DFT results

According to HSE06, orthorhombic GdVO3 (100) (8.4 Å thick) (remark: not the ground state) has a max. atomic spin moment ms of 6.947 μ_B.

According to r²SCAN, Cd substituting for Cu in AgCuF6 (space group R-3) (1 in 4) (remark: doubtful) has a max. atomic spin moment ms of 1.024 μ_B.

At the PBEsol level, the (110) surface of Zr3Fe (space group P4/mmm) (9.0 Å film) (remark: doubtful) shows a max. atomic spin moment ms of 0.379 μ_B.

According to r2SCAN+rVV10, monoclinic yttrium cobalt fluoride YCoF5 (space group C2/c, #15) has a max. atomic spin moment ms of 2.684 μ_B.

At the PBEsol level, the (10-10) surface of Cs2UI6 (space group P-3m1) (7.1 Å film) shows a max. atomic spin moment ms of 2.154 μ_B.

At the r²SCAN level, the V(Mg)× defect (site 1 of 3) in monoclinic magnesium cadmium zinc oxide Mg3CdZn3O7 (space group Cm, #8) (28-site supercell) shows a max. atomic spin moment ms of 0.460 μ_B.

According to HSE06, rhombohedral palladium nickel fluoride PdNiF6 (11-20) (space group R-3, #148) (9.8 Å thick) has a max. atomic spin moment ms of 1.784 μ_B.

At the r2SCAN+D3(BJ) level, the I(i)× defect in monoclinic I (space group P2/c, #13) (32-site supercell) shows a max. atomic spin moment ms of 0.099 μ_B.

At the PBEsol level, BaCaCuBiO5 (space group P4mm) shows a max. atomic spin moment ms of 0.000 μ_B.

According to HSE06, SmFeO3 (space group Pnma) has a max. atomic spin moment ms of 4.931 μ_B.

According to HSE06, monoclinic NbV3As4Te4 (space group C2, #5) has a max. atomic spin moment ms of 1.983 μ_B.

According to PBEsol, the Hg(S)× defect (site 1 of 5) in monoclinic cadmium mercury zinc sulfide CdHg3ZnS5 (space group Cm, #8) (30-site supercell) has a max. atomic spin moment ms of 0.009 μ_B.